With r²SCAN, we obtain for TaNb₂Ru₅ (space group Pbam, No. 55) a K_0 of 265 GPa.

Calculations on La₄PtAu (space group P2₁/m, No. 11) with r²SCAN yield a K_0 of 39 GPa.

Calculations on CaNi₂Cu₃ (space group P6/mmm, No. 191) with r²SCAN yield a K_0 of 120 GPa.

With r²SCAN, we obtain for MnSn₄ (space group I4/mmm, No. 139) a K_0 of 54 GPa.

With r2SCAN+rVV10, we obtain for La2IrS (space group R-3m) a K_0 of 82 GPa.

With r²SCAN, we obtain for Ti₂InSn (space group P4/mmm, No. 123) a K_0 of 92 GPa.

With r²SCAN, we obtain for Sc₂ZrRh₃Ge₃ (space group Amm2, No. 38) a K_0 of 164 GPa.

Calculations on La₆As₃P₂Se (space group C2/m, No. 12) with r2SCAN+rVV10 yield a K_0 of 75 GPa.

With r²SCAN, we obtain for Y₆BiP₃S₂ (space group C2/m, No. 12) a K_0 of 84 GPa.

With r²SCAN, we obtain for BaSr₃Zr₄O₁₂ (space group Pm, No. 6) a K_0 of 158 GPa.

Calculations on Y₅CuTe₄ (space group I4/m, No. 87) with r2SCAN+rVV10 yield a K_0 of 62 GPa.

Calculations on ZnBeTe₂ (space group I4̄2d, No. 122) with r2SCAN+rVV10 yield a K_0 of 56 GPa.

With r²SCAN, we obtain for Sm₂Co₃Ga₉ (space group Cmcm, No. 63) a K_0 of 119 GPa.

Calculations on FeNi₆Au (space group P4/mmm, No. 123) with r²SCAN yield a K_0 of 203 GPa.

Calculations on MgAgAl₂ (space group Cmcm, No. 63) with r²SCAN yield a K_0 of 80 GPa.

With r2SCAN+U, we obtain for MgFeSn2O6 (space group P1) a K_0 of 162 GPa.

Calculations on BaMn(SO₄)₂ (space group R3̄, No. 148) with r2SCAN+U yield a K_0 of 58 GPa.

Calculations on Ag₂ZnSiSe₄ (space group I4̄, No. 82) with r²SCAN yield a K_0 of 57 GPa.

Calculations on Sc₃PdAl₁₂ (space group P4/mmm, No. 123) with r²SCAN yield a K_0 of 99 GPa.

With r²SCAN, we obtain for BaRu₂Ga₂B (space group P4/mmm, No. 123) a K_0 of 91 GPa.

Calculations on BaZnIn₂Sn (space group Imm2, No. 44) with r²SCAN yield a K_0 of 45 GPa.

With r²SCAN, we obtain for Hf₅NbRh₄ (space group P4/mmm, No. 123) a K_0 of 175 GPa.

With r²SCAN, we obtain for Ti5WAl2 (space group I4/mmm) a K_0 of 134 GPa.

With r2SCAN+rVV10, we obtain for C₂H₆N₄O (space group P2₁/c, No. 14) a K_0 of 19 GPa.

Calculations on LuAu3 (space group Pmmn) with r²SCAN yield a K_0 of 125 GPa.

With r²SCAN, we obtain for Nb2IrSi2 (space group C2/m) a K_0 of 225 GPa.

Calculations on La₂MnPt₄Si₃ (space group P4̄m2, No. 115) with r²SCAN yield a K_0 of 143 GPa.

With r²SCAN, we obtain for Mn₂CoRu (space group P4/mmm, No. 123) a K_0 of 195 GPa.

Calculations on ZrTi₂Al₃ (space group Cmmm, No. 65) with r²SCAN yield a K_0 of 112 GPa.

Calculations on TaVRhPt (space group Pmmm, No. 47) with r²SCAN yield a K_0 of 237 GPa.

Calculations on CoIr₇ (space group Fm3̄m, No. 225) with r²SCAN yield a K_0 of 349 GPa.

With r²SCAN, we obtain for ZnBeSe2 (space group Pmn21) a K_0 of 71 GPa.